First-principles data

We ran r2SCAN+rVV10 on the (30-1) surface of Ag2In2Se3S [C2] and found that its surface energy σ is 0.5 J/m2.
When the (20-21) surface of SrZnOSe [P63mc] is calculated with r2SCAN, the surface energy σ is 0.7 J/m2.
When an As₃Se₄(11-2) slab [C2/m, #12] is calculated with r2SCAN+rVV10, the surface energy σ is 0.1 J/m2.
When a Nb₅Ge₃C(11-21) slab [P6₃/mcm, #193] is calculated with r2SCAN, the surface energy σ is 2.2 J/m2.
When a Ni₂₅Si₉(20-21) slab [P-3, #147] (NSP calculation) is calculated with r2SCAN, the surface energy σ is 2.3 J/m2.
We ran r2SCAN on a TaSi₁₅B₈P₈(10-1) slab [C2, #5] (remark: may be polar) and found that its surface energy σ is 1.6 J/m2.
We ran r2SCAN on the (11-1) surface of ScNb2O6 [P21/c] and found that its surface energy σ is 0.7 J/m2.
We ran r2SCAN on the (210) surface of SrMg8Cd7Te4Se12 [P1] and found that its surface energy σ is 0.4 J/m2.